GaAlN₂ (space group Pmc2₁, no. 26); r²SCAN; hole mass (harmonic mean over directions) 0.631 m_e
TiO₂ (space group P4₂/nmc, no. 137), on the lattice of HfO2; GGA-PBEsol; hole mass (harmonic mean over directions) 1.331 m_e [measured: unstrained TiO2 (anatase, I41/amd): hole mass 0.8 m_e (298 K)]
baddeleyite-type HfO₂, -2% biaxial strain in the (001) plane; PW91 (remark: doubtful); hole mass (harmonic mean over directions) 2.977 m_e
LaSi₂NbO₈ (space group I4̄m2, no. 119), on the lattice of YSi2NbO8; TASK (remark: doubtful); hole mass (harmonic mean over directions) 1.045 m_e
rock salt RbF (space group Fm3̄m, no. 225), -3% biaxial strain in the (110) plane; PBE+D4 (remark: doubtful); hole mass (harmonic mean over directions) 2.722 m_e
InAlS₃ (space group Cm, no. 8), -1% uniaxial strain along [010]; PBE+D3(BJ) (remark: doubtful); hole mass (harmonic mean over directions) 0.638 m_e
AuAsP₂Se₇ (space group C2, no. 5); GGA-PBE; hole mass (harmonic mean over directions) 0.868 m_e
Cu₂WS₂Se₂, two-dimensional structure, +0.8% biaxial strain in its plane; LDA; hole mass (harmonic mean over directions) 0.506 m_e
Li2TaNbO6 (space group R-3), -0.8% biaxial strain in the (0001) plane; GGA-PBEsol; hole mass (harmonic mean over directions) 1.664 m_e; energy relative to the unstrained cell 1.269 meV/atom; mean in-plane stress, positive in tension -2.010 GPa
cubic PbHfO3 (space group Pm-3m); GGA-PBEsol (remark: doubtful); hole mass (harmonic mean over directions) 0.461 m_e
Sb₄SSe₃I₄ (space group Pm, no. 6); LDA; hole mass (harmonic mean over directions) 1.007 m_e
CdMgTe₂ (space group P3m1, no. 156); GLLB-SC; hole mass (harmonic mean over directions) 0.380 m_e
Cu₈O₃S (space group P4̄2m, no. 111), +1% uniaxial strain along [110]; GGA-PBEsol; hole mass (harmonic mean over directions) 0.340 m_e; energy relative to the unstrained cell -0.013 meV/atom; uniaxial stress, positive in tension -0.007 GPa
Ba₃BPO₇ (space group P6₃mc, no. 186); r²SCAN (remark: doubtful); hole mass (harmonic mean over directions) 2.033 m_e
SiO₂ (space group P6₃22, no. 182), +1.2% biaxial strain in the (0001) plane; GGA-PBEsol (remark: doubtful); hole mass (harmonic mean over directions) 1.654 m_e
Mg₂ZnO₃ (space group P6̄m2, no. 187), +1% biaxial strain in the (0001) plane; GGA-PBE; hole mass (harmonic mean over directions) 1.793 m_e; energy relative to the unstrained cell 1.420 meV/atom; mean in-plane stress, positive in tension 2.094 GPa
ScZnAlO4 (space group R3m), -1.2% biaxial strain in the (0001) plane; PW91 (remark: doubtful); hole mass (harmonic mean over directions) 1.937 m_e
ScGaAl₄N₆ (space group Cm, no. 8); GGA-PBEsol (remark: doubtful); hole mass (harmonic mean over directions) 1.087 m_e
MnI₂ (space group C2/m, no. 12), +2.4% uniaxial strain along [010]; mBJ (remark: doubtful); hole mass (harmonic mean over directions) 0.871 m_e
MgCd3Te4 (space group Amm2); GGA-PBE; hole mass (harmonic mean over directions) 0.204 m_e
In3Ga5Se6S2 (space group P3m1); rev-vdW-DF2; hole mass (harmonic mean over directions) 0.202 m_e
InAl₃N₄ (space group Cm, no. 8), -0.5% uniaxial strain along [001]; PBE+D3(BJ) (remark: doubtful); hole mass (harmonic mean over directions) 0.852 m_e
Cd4Zn2S3Se3 (space group P3m1); GGA-PBE; hole mass (harmonic mean over directions) 0.290 m_e
MgZn₂O₃ (space group Cmc2₁, no. 36), +4.5% shear strain between [010] and [100]; RPBE; hole mass (harmonic mean over directions) 0.851 m_e; energy relative to the unstrained cell 3.303 meV/atom; shear stress 1.754 GPa